[HSE06 on r²SCAN+rVV10 geometries] orthorhombic Pca2_1 ZrO2 with Al and Ce on 6.25% and 3.12% of the cation sites and compensating V_O on 1.56% of the O sites, 0 GPa, one Zr29Al2CeO63 quasirandom supercell, spatially uniform +P to −P switching, tetragonal pathway: calculated band gap (at the transition state) = 3.80 eV